LDA predicts that WMo2 (P-1) ((010) in-plane biaxial strain of +1.5%) has a calculated band gap of 0.00 eV.

SCAN0 gives In3GaAs3Sb (Pmm2) a calculated band gap of 1.01 eV.